Simulation summary

Within PBEsol, Si: the Si(001) surface with 1 Cl and 2 Ge added, structure a702a6 is found to have an energy relative to the initial configuration of -1.21 eV.